DFT results

crystal & space group & system & theory & theoretical bandgap [eV] \\
\hline
MgZn3STe3 & Amm2, No. 38 & uniaxially strained by -2% along [100] & r²SCAN & 0.85 \\